Calculated properties

O-Mo(NtBu)2(NMe2)* on amorphous HfO2 (6.7 OH nm⁻²) formed from (tBuN)2(NMe2)2Mo and O-H* by HNMe2 elimination, reaction Mo(NtBu)2(NMe2)* + H2 → MoH(NtBu)(NHtBu)(NMe2)*, 2.39 nm² surface unit cell, gas-phase pressure of 10 Pa / transition-state theory on ωB97M-V//r2SCAN+rVV10 (remark: not checked against measurements; one patch of a glass that a learned potential made; other bonds change too; the product can fall back, so it assumes a further step that takes 1 s; the reference surface relaxed to a lower form; with estimated vibrations) / log10 of the net rate per site in s⁻¹, ignoring competing reactions (150 °C): -14.8 / log10 of the net rate per site in s⁻¹, ignoring competing reactions (250 °C): -12.2 / log10 of the net rate per site in s⁻¹, ignoring competing reactions (350 °C): -12.0 / log10 of the net rate per site in s⁻¹, ignoring competing reactions (450 °C): -12.0